We ran DFT-PBEsol on a neutral Ge vacancy in Lu5Ge3O in P63/mcm (36-atom cell, from the pure elements) and found that its defect formation enthalpy ΔH_f is 3.64 eV.

We ran HSE12s on the (010) surface of WPt2Ge3 in Pmc21 (9.3 Å film) (remark: doubtful: it includes the strain energy of another functional's geometry) and found that its surface energy σ is 2.51 J/m².

When a freestanding sheet of InGa₂TeSe₂ in Cm (2 layers thick) is calculated with r2SCAN+D3(BJ)-ATM (remark: doubtful), the ionization potential (IP) is 5.28 eV.

When SnGeTa₂O₆ in C2 is calculated with LAK (remark: doubtful: it includes the strain energy of another functional's geometry), the formation enthalpy is -2.37 eV atom⁻¹.

When a neutral Sr-on-In antisite defect (Sr_In) (site 1 of 5) in SrIrIn₆ in Pmma (32-atom supercell) is calculated with DFT-HSE06, the electronic density of states near the Fermi level (within about 0.4 eV) is 0.271 states/eV per atom.

When V₃Cr₃Ge₂ in R32 is calculated with DFT-r2SCAN, the atomic volume is 12.4 Å^3/atom.

When MgNi in P6₃/mmc is calculated with DFT (LDA), the electronic density of states near the Fermi level (within about 0.4 eV) is 0.728 states/eV per atom.

When a Pb-on-Bi substitution (Pb_Bi) in BiTlF₆ in R3̄ (1/4 substitution) is calculated with DFT (LDA), the calculated largest eigenvalue gap in the neighborhood of the Fermi level is 1.386 eV and the calculated electronic gap between occupied and empty levels is 0.000 eV.

We ran PET-OMat-S (machine-learned potential) on In₃Ga₂As₂Sb₃ in R3m and found that its formation enthalpy is -0.16 eV atom⁻¹.

We ran DFT-HSE06 on a Hf-on-vanadium substitution (Hf_V) in CoVO₄ in C2/m (1/6 substitution) and found that its calculated largest eigenvalue gap in the neighborhood of the Fermi level is 2.372 eV, its calculated electronic gap between occupied and empty levels is 2.372 eV, its M_tot per cell is 1 μ_B and its largest local magnetic moment (spin contribution) is 0.829 μ_B.

When the (100) surface of Pd5Se in C2/m (3.8 Å film) is calculated with DFT-PBEsol, the electronic density of states near the Fermi level (within about 0.2 eV) is 1.415 states/eV per atom.

We ran DFT-r2SCAN on a Sc-on-Mg substitution (Sc_Mg) in wolframite-type magnesium tungstate (1/4 substitution) and found that its M_tot per cell is 1 μ_B and its largest local magnetic moment (spin contribution) is 0.263 μ_B.